We ran harmonic transition-state theory on RPBE//rev-vdW-DF2 on the reaction Ti(N(CH3)2)2Cl2* → Ti(N(CH3)2)Cl2* + N(CH3)2* on Al-terminated γ-TiAl(110) precovered with 6.6 H per nm² (1.37 nm² cell) (remark: the layer rearranges into a lower form than its reference; counts from the reactant's rearranged layer; may be too fast, as any rise to the separated fragments isn't counted) and found that its log10 of the forward rate constant in s⁻¹ (200 °C) is 6.5, its log10 of the forward rate constant in s⁻¹ (300 °C) is 7.8 and its log10 of the forward rate constant in s⁻¹ (400 °C) is 8.7.
When the reaction Rh(Me-amd)(CO)2* → Rh(Me-amd)(CO)* + CO* on Rh(111) precovered with 15.9 Zn per nm² (1.57 nm² cell, Me-amd: N,N'-dimethylacetamidinate) is calculated with harmonic transition-state theory on RPBE//rev-vdW-DF2 (remark: the barrier may be too high, as the path starts above the reactants' lowest state; may be too fast, as any rise to the separated fragments isn't counted; the reactant is unbound in this method, so this means little), the log10 of the forward rate constant in s⁻¹ (200 °C) is 3.2, the log10 of the forward rate constant in s⁻¹ (300 °C) is 5.0 and the log10 of the forward rate constant in s⁻¹ (400 °C) is 6.2.
We ran harmonic transition-state theory on optB88-vdW//rev-vdW-DF2 on the dissociation of adsorbed N2H4 into adsorbed NH2NH and H on F-precovered Ru(0001) (11.8 F atoms per nm²) (cell cross-section 1.02 nm^2) (remark: the same calculation in rev-vdW-DF2 missed its lab check on clean surfaces' barriers; the barrier may be too high, as the path starts above the reactants' lowest state) and found that its log10 of the forward rate constant in s⁻¹ (200 °C) is -9.8, its log10 of the forward rate constant in s⁻¹ (300 °C) is -5.7, its log10 of the forward rate constant in s⁻¹ (400 °C) is -2.9 and its log10 of the backward rate constant in s⁻¹ (300 °C, per site at unit coverages) is 3.1.
We ran harmonic transition-state theory on r2SCAN+rVV10//rev-vdW-DF2 on the CNH2* → CNH* + H* step on Al-terminated D0₂₃-ZrAl3(110) (remark: the same calculation in rev-vdW-DF2 missed its lab check on barriers) and found that its log10 of the forward rate constant in s⁻¹ (200 °C) is 1.7, its log10 of the forward rate constant in s⁻¹ (300 °C) is 3.6, its log10 of the forward rate constant in s⁻¹ (400 °C) is 4.9 and its log10 of the backward rate constant in s⁻¹ (300 °C, per site at unit coverages) is 3.6.
When the surface reaction CH3C(CH)OH_ads → CH3C(CH)O_ads + H_ads on RuAl(110), Al/Ru termination is calculated with harmonic transition-state theory on rev-vdW-DF2 (remark: this method missed its lab check on barriers), the log10 of the forward rate constant in s⁻¹ (200 °C) is 8.5, the log10 of the forward rate constant in s⁻¹ (300 °C) is 9.3, the log10 of the forward rate constant in s⁻¹ (400 °C) is 9.8 and the log10 of the backward rate constant in s⁻¹ (300 °C, per site at unit coverages) is 0.5.
When the dissociation of adsorbed IrF6 into adsorbed IrF5 and F on Zn-precovered Ir(111) (15.5 Zn atoms per nm²) (cell cross-section 1.03 nm^2) is calculated with harmonic transition-state theory on r2SCAN+rVV10//rev-vdW-DF2 (remark: the same calculation in rev-vdW-DF2 missed its lab check on clean surfaces' barriers; may be too fast, as any rise to the separated fragments isn't counted), the log10 of the forward rate constant in s⁻¹ (200 °C) is 10.9, the log10 of the forward rate constant in s⁻¹ (300 °C) is 11.3, the log10 of the forward rate constant in s⁻¹ (400 °C) is 11.5 and the log10 of the reaction probability per collision from the gas (300 °C) is 0.0.
We ran harmonic transition-state theory on optB88-vdW//rev-vdW-DF2 on the reaction SiI4* → SiI3* + I* on Si-terminated Mo5Si3(110) (remark: the same calculation in rev-vdW-DF2 missed its lab check on barriers; the barrier may be too low, as DFT didn't follow the whole path; it probably has a faster way to split) and found that its log10 of the forward rate constant in s⁻¹ (200 °C) is 9.7, its log10 of the forward rate constant in s⁻¹ (300 °C) is 10.2, its log10 of the forward rate constant in s⁻¹ (400 °C) is 10.6, its log10 of the backward rate constant in s⁻¹ (300 °C, per site at unit coverages) is 5.2 and its log10 of the reaction probability per collision from the gas (300 °C) is 0.0.
We ran harmonic transition-state theory on rev-vdW-DF2 on the reaction AlH3(N(CH3)3)* → AlH3* + N(CH3)3* on Al-terminated Al3Ti(110) precovered with 3.6 N(CH3)2 per nm² (1.4 nm² cell) (remark: this method missed its lab check on clean surfaces' barriers; an adsorbed state may be short-lived; it may split as it lands; getting through the layer probably has a higher barrier; no saddle, as the path falls straight to the products; may be too fast, as any rise to the separated fragments isn't counted) and found that its log10 of the forward rate constant in s⁻¹ (200 °C) is 11.5, its log10 of the forward rate constant in s⁻¹ (300 °C) is 11.4 and its log10 of the forward rate constant in s⁻¹ (400 °C) is 11.3.
We ran harmonic transition-state theory on r2SCAN+rVV10//rev-vdW-DF2 on the reaction Al(CH3CH(CH2)CH3)2(EtCp)* → Al(CH3CH(CH2)CH3)2* + (EtCp)* on Al/Ir-terminated IrAl(110) (remark: the same calculation in rev-vdW-DF2 missed its lab check on barriers; an adsorbate's ring lies on the surface, and has nearly left its metal; no saddle was found on the path) and found that its log10 of the forward rate constant in s⁻¹ (200 °C) is 6.1, its log10 of the forward rate constant in s⁻¹ (300 °C) is 7.7 and its log10 of the forward rate constant in s⁻¹ (400 °C) is 8.8.
We ran harmonic transition-state theory on r2SCAN+rVV10//rev-vdW-DF2 on the conversion of adsorbed Mo(CH3)Cl3 and adsorbed hydrogen into adsorbed MoCl3 and adsorbed CH4 on Mo(111) (remark: the same calculation in rev-vdW-DF2 missed its lab check on barriers; only an estimate, as no saddle converged; further bonds break past the saddle) and found that its log10 of the forward rate constant in s⁻¹ (200 °C, per site at unit coverages) is 4.0, its log10 of the forward rate constant in s⁻¹ (300 °C, per site at unit coverages) is 5.7, its log10 of the forward rate constant in s⁻¹ (400 °C, per site at unit coverages) is 7.0 and its log10 of the backward rate constant in s⁻¹ (300 °C, per site at unit coverages) is 3.8.
When the decomposition of surface-bound SiH2Cl2 to surface-bound SiH2Cl and Cl on Si-terminated IrSi(011) (b < a < c) bearing an F precoverage of 5.1 per nm² (cell cross-section 1.57 nm^2) is calculated with harmonic transition-state theory on optB88-vdW//rev-vdW-DF2 (remark: the same calculation in rev-vdW-DF2 missed its lab check on clean surfaces' barriers; it may split as it lands; only an estimate, as no saddle converged), the log10 of the forward rate constant in s⁻¹ (200 °C) is 3.7, the log10 of the forward rate constant in s⁻¹ (300 °C) is 5.2 and the log10 of the forward rate constant in s⁻¹ (400 °C) is 6.3.
We ran harmonic transition-state theory on rev-vdW-DF2 on the reaction cyclo[CH2CH2CH2CH2CHCH]* → cyclo[CH2CH2CH2CHCHCH]* + H* on Si/Ti-terminated Ti5Si3(0001) (remark: this method missed its lab check on barriers; the program warned about an electronic state) and found that its log10 of the forward rate constant in s⁻¹ (200 °C) is 8.4, its log10 of the forward rate constant in s⁻¹ (300 °C) is 9.3, its log10 of the forward rate constant in s⁻¹ (400 °C) is 9.9, its log10 of the backward rate constant in s⁻¹ (300 °C, per site at unit coverages) is -0.1 and its log10 of the reaction probability per collision from the gas (300 °C) is 0.0.
When CH3OH* → CH2OH* + H* on Si-terminated ZrSi2(021) (c < a < b) is calculated with harmonic transition-state theory on RPBE//rev-vdW-DF2, the log10 of the forward rate constant in s⁻¹ (200 °C) is -4.2, the log10 of the forward rate constant in s⁻¹ (300 °C) is -1.4, the log10 of the forward rate constant in s⁻¹ (400 °C) is 0.6, the log10 of the backward rate constant in s⁻¹ (300 °C, per site at unit coverages) is -5.4 and the log10 of the reaction probability per collision from the gas (300 °C) is -16.4.
We ran harmonic transition-state theory on optB88-vdW//rev-vdW-DF2 on the reaction HI* → H* + I* on Al/Rh-terminated RhAl(110) precovered with 4.9 I per nm² (1.01 nm² cell) (remark: the same calculation in rev-vdW-DF2 missed its lab check on clean surfaces' barriers; an adsorbed state may be short-lived; a lower path, on which other bonds change too, may exist) and found that its log10 of the forward rate constant in s⁻¹ (200 °C) is 8.7, its log10 of the forward rate constant in s⁻¹ (300 °C) is 9.3 and its log10 of the forward rate constant in s⁻¹ (400 °C) is 9.8.
When adsorbed CH3CHC → adsorbed CH2CHC + adsorbed H on η2-CuAl(001) with Al/Cu termination, lattice axes labelled so that b < c < a is calculated with harmonic transition-state theory on RPBE//rev-vdW-DF2 (remark: the barrier may be too low, as DFT didn't follow the whole path), the log10 of the forward rate constant in s⁻¹ (200 °C) is -1.1, the log10 of the forward rate constant in s⁻¹ (300 °C) is 1.2, the log10 of the forward rate constant in s⁻¹ (400 °C) is 2.8 and the log10 of the backward rate constant in s⁻¹ (300 °C, per site at unit coverages) is 6.2.
We ran harmonic transition-state theory on rev-vdW-DF2 on the fragmentation of surface-bound CH2C(CH2)NCHCH into CH2C(CH2)N and C2H2 adsorbates on NiSi(010) (Ni and Si in the terminating layer, unit cell edges b < a < c) (remark: this method missed its lab check on barriers) and found that its log10 of the forward rate constant in s⁻¹ (200 °C) is 4.7, its log10 of the forward rate constant in s⁻¹ (300 °C) is 6.0, its log10 of the forward rate constant in s⁻¹ (400 °C) is 7.0 and its log10 of the backward rate constant in s⁻¹ (300 °C, per site at unit coverages) is 4.0.
When the MoSi2(112) surface reaction MoF6* → MoF5* + F* (tetragonal structure, Si-terminated slab, 14.5 at./nm² of preadsorbed F) (cell cross-section 1.24 nm^2) is calculated with harmonic transition-state theory on RPBE//rev-vdW-DF2 (remark: the surface itself rearranges; the layer rearranges into a lower form than its reference; it may split as it lands; the layer has a lower arrangement that the search missed; counts from the reactant's rearranged layer; the top may be too high, as its layer is in a higher form than the reactant's; may include a further rebuilding of the surface; no saddle was found on the path; the reactant is unbound in this method, so this means little), the log10 of the forward rate constant in s⁻¹ (200 °C) is 9.4, the log10 of the forward rate constant in s⁻¹ (300 °C) is 10.1 and the log10 of the forward rate constant in s⁻¹ (400 °C) is 10.5.
When Al(iPr-amd)Cl2* → AlCl2* + iPr-amd* on the Al-terminated NiAl(100) surface (iPr-amd: N,N'-diisopropylacetamidinate) is calculated with harmonic transition-state theory on r2SCAN+rVV10//rev-vdW-DF2 (remark: the same calculation in rev-vdW-DF2 missed its lab check on barriers; the barrier may be far too high, as the path may not begin at the reactant's lowest pose), the log10 of the forward rate constant in s⁻¹ (200 °C) is 6.0, the log10 of the forward rate constant in s⁻¹ (300 °C) is 7.4, the log10 of the forward rate constant in s⁻¹ (400 °C) is 8.3, the log10 of the backward rate constant in s⁻¹ (300 °C, per site at unit coverages) is 5.2 and the log10 of the reaction probability per collision from the gas (300 °C) is 0.0.
When SiH3CH3* → SiH2CH3* + H* over Si-terminated CoSi2(111) in the presence of 1.8 PF3 per nm² (cell cross-section 1.12 nm^2) is calculated with harmonic transition-state theory on rev-vdW-DF2 (remark: this method missed its lab check on clean surfaces' barriers), the log10 of the forward rate constant in s⁻¹ (200 °C) is 7.1, the log10 of the forward rate constant in s⁻¹ (300 °C) is 7.9, the log10 of the forward rate constant in s⁻¹ (400 °C) is 8.5 and the log10 of the backward rate constant in s⁻¹ (300 °C, per site at unit coverages) is 2.6.
We ran harmonic transition-state theory on optB88-vdW//rev-vdW-DF2 on the reaction TiCpCl3* → TiCpCl2* + Cl* on Si-terminated C54-TiSi2(111) precovered with 8.8 Si per nm² (cell cross-section 1.36 nm^2) (remark: the same calculation in rev-vdW-DF2 missed its lab check on clean surfaces' barriers; may be too fast, as any rise to the separated fragments isn't counted) and found that its log10 of the forward rate constant in s⁻¹ (200 °C) is 8.3, its log10 of the forward rate constant in s⁻¹ (300 °C) is 9.0, its log10 of the forward rate constant in s⁻¹ (400 °C) is 9.4 and its log10 of the reaction probability per collision from the gas (300 °C) is -2.3.
When the reaction Ni(CH2CHCH2)(Cp)* → Ni(Cp)* + CH2CHCH2* on Al-terminated Ni2Al3(10-11) is calculated with harmonic transition-state theory on RPBE//rev-vdW-DF2, the log10 of the forward rate constant in s⁻¹ (200 °C) is 6.0, the log10 of the forward rate constant in s⁻¹ (300 °C) is 7.2, the log10 of the forward rate constant in s⁻¹ (400 °C) is 8.0, the log10 of the backward rate constant in s⁻¹ (300 °C, per site at unit coverages) is -19.4 and the log10 of the reaction probability per collision from the gas (300 °C) is -7.1.
We ran harmonic transition-state theory on rev-vdW-DF2 on SiH3Cl(ads) → SiH3(ads) + Cl(ads) on NiSi2(111) (Si termination, Si precoverage 15.6 nm⁻²) (cell cross-section 1.15 nm^2) (remark: this method missed its lab check on clean surfaces' barriers) and found that its log10 of the forward rate constant in s⁻¹ (200 °C) is 4.7, its log10 of the forward rate constant in s⁻¹ (300 °C) is 6.0, its log10 of the forward rate constant in s⁻¹ (400 °C) is 6.9 and its log10 of the reaction probability per collision from the gas (300 °C) is -6.7.
We ran harmonic transition-state theory on r2SCAN+rVV10//rev-vdW-DF2 on the reaction CHCCHC* → CCHCC* + H* on Si-terminated HfSi(210) (axes b < c < a) (remark: the same calculation in rev-vdW-DF2 missed its lab check on barriers) and found that its log10 of the forward rate constant in s⁻¹ (200 °C) is 1.2, its log10 of the forward rate constant in s⁻¹ (300 °C) is 3.3, its log10 of the forward rate constant in s⁻¹ (400 °C) is 4.9 and its log10 of the backward rate constant in s⁻¹ (300 °C, per site at unit coverages) is 7.3.
When splitting of Pt(CO)2* into co-products Pt(CO)* and CO* on the (111) face of platinum is calculated with harmonic transition-state theory on RPBE//rev-vdW-DF2, the log10 of the forward rate constant in s⁻¹ (200 °C) is 10.4, the log10 of the forward rate constant in s⁻¹ (300 °C) is 10.8, the log10 of the forward rate constant in s⁻¹ (400 °C) is 11.1 and the log10 of the backward rate constant in s⁻¹ (300 °C, per site at unit coverages) is 10.0.
When the reaction Ni(dmap)* → Ni* + dmap* on Ni(111) (dmap: 1-dimethylamino-2-propoxide) is calculated with harmonic transition-state theory on rev-vdW-DF2 (remark: this method missed its lab check on barriers; no saddle, as the path falls straight to the products), the log10 of the forward rate constant in s⁻¹ (200 °C) is 6.1, the log10 of the forward rate constant in s⁻¹ (300 °C) is 7.0, the log10 of the forward rate constant in s⁻¹ (400 °C) is 7.7 and the log10 of the backward rate constant in s⁻¹ (300 °C, per site at unit coverages) is 10.3.
We ran harmonic transition-state theory on RPBE//rev-vdW-DF2 on the reaction Hf(CH3)2Cp2* → Hf(CH2)(CH3)Cp2* + H* on Hf/N-terminated HfN(100) (remark: an adsorbed state has a lower form, perhaps behind a barrier; the barrier may be too low, as DFT didn't follow the whole path; the reactant is unbound in this method, so this means little) and found that its log10 of the forward rate constant in s⁻¹ (200 °C) is -1.4, its log10 of the forward rate constant in s⁻¹ (300 °C) is 0.9 and its log10 of the forward rate constant in s⁻¹ (400 °C) is 2.5.
When Cu(dmap)2* → Cu(CH3N(CH3)CH2CH(CH2)O)(dmap)* + H* on the Al-terminated θ-CuAl2(001) slab precovered with 5.5 adsorbed C2H5 per nm² (1.83 nm² cell, dmap: 1-dimethylamino-2-propoxide) is calculated with harmonic transition-state theory on RPBE//rev-vdW-DF2 (remark: the surface itself rearranges; the layer rearranges into a higher form than its reference, and a lower one may exist; an adsorbed state may be short-lived; it may split as it lands; may be too fast, as any rise to the separated fragments isn't counted; the reactant is unbound in this method, so this means little), the log10 of the forward rate constant in s⁻¹ (200 °C) is -0.5, the log10 of the forward rate constant in s⁻¹ (300 °C) is 2.0 and the log10 of the forward rate constant in s⁻¹ (400 °C) is 3.7.
We ran harmonic transition-state theory on rev-vdW-DF2 on the reaction SiBrCH3* → CH3* + SiBr* on W(110) (remark: this method missed its lab check on barriers; the path may rise further; only an estimate, as no saddle converged) and found that its log10 of the forward rate constant in s⁻¹ (200 °C) is 11.1, its log10 of the forward rate constant in s⁻¹ (300 °C) is 11.5, its log10 of the forward rate constant in s⁻¹ (400 °C) is 11.8 and its log10 of the backward rate constant in s⁻¹ (300 °C, per site at unit coverages) is -16.5.